DFT results

crystal, space group, case, functional, remark, result
Pd3Ag, "P6_3/mmc, #194", "(0001) facet, 4.6 Å film", r2SCAN meta-GGA, -, mean density of states in a window of roughly ±0.2 eV centred on E_F 1.325 states/eV per atom
Ni2B, Pnma, "(001) surface, 12.5 Å film", r2SCAN meta-GGA, -, mean density of states in a window of roughly ±0.2 eV centred on E_F 0.574 states/eV per atom
BaCo2Si2, I4/mmm, "(100) surface, 7.8 Å film", HSE06 hybrid DFT, -, mean density of states in a window of roughly ±0.2 eV centred on E_F 0.441 states/eV per atom
TiCrIrZn, "F-43m, #216", "(110) facet, 10.7 Å film", TM, -, mean density of states in a window of roughly ±0.2 eV centred on E_F 0.597 states/eV per atom; spin polarization near the Fermi level -9.25 %; largest atomic spin magnetic moment 3.236 μ_B
CrRu5Al4, "P4/mmm, #123", "(110) facet, 4.2 Å film", r2SCAN+rVV10, doubtful, mean density of states in a window of roughly ±0.2 eV centred on E_F 0.810 states/eV per atom; spin polarization near the Fermi level -3.03 %; largest atomic spin magnetic moment 2.774 μ_B
Rh3Ga2Al2, R-3m, "(0001) surface, 6.7 Å film", DFT (PBEsol), -, mean density of states in a window of roughly ±0.2 eV centred on E_F 0.507 states/eV per atom
NbMo2Al8, -, "(100)-oriented film, about 14 Å thick (on the ordered crystal's own axes), with Ti for the outermost Al", r2SCAN meta-GGA, -, mean density of states in a window of roughly ±0.2 eV centred on E_F 0.350 states/eV per atom
Mg2Pd2In3, "C2/m, #12", "(100) facet, 4.6 Å film", MS1, doubtful, mean density of states in a window of roughly ±0.2 eV centred on E_F 0.536 states/eV per atom